Simulation summary

| Compound | Symmetry | System | lab value | Theory | Calculated band gap [eV] |
|---|---|---|---|---|---|
| calcium metaplumbate | C2/m | - | - | EV93 | 1.18 |
| Rb₂ZrCl₂Br₄ | C2/m | +2% strain applied along the [010] axis | - | r2SCAN | 3.30 |
| Au₂SnSb₂ | C2/m | - | - | PBEsol | 0.00 |
| Ba₂Sr₂Ti₂Te₇Se | P1 | - | - | r²SCANh | 1.74 |
| ZnIn₂ZrN₄ | I4̄ | - | - | GW (G0W0 from HSE06) | 2.61 |
| La2PtAu | Amm2 | - | - | HSE06 | 0.00 |
| Rh₂CuSn | I4/mmm | - | - | r²SCAN+SOC | 0.00 |
| MgAs₂ | I4₁22 | P = 2 GPa | - | HSE06 | 1.54 |
| Hf₄S₇Te | Pm | - | - | rVV10 | 0.00 |
| Au₆Zn₂Cu | P1̄ | - | - | PBEsol | 0.00 |
| rock salt barium monoxide | - | +1.2% equibiaxial strain in (001) | unstrained BaO (rocksalt, Fm-3m): band gap = 4.0 eV | HSE06 | 3.20 |
| CaZrCo₂ | P4/mmm | lattice fixed to that of CaZrIr₂ | - | LDA | 0.00 |
| Al5PSb4 | I-4 | - | - | PBEsol | 1.12 |
| InAl₃Bi₄ | P3m1 | lattice fixed to that of InAl₃Sb₄ | - | LDA (VWN) | 0.00 |
| Y₂Si₃ | Imm2 | - | - | LDA | 0.00 |
| Pb₂SiGe₃ | Imm2 | lattice fixed to that of Sn₂SiGe₃ | - | HSE06 | 0.00 |